Simulation summary

According to RPBE, CdMnTe2 (No. 122) has a maximum site-projected spin moment of 4.067 μB.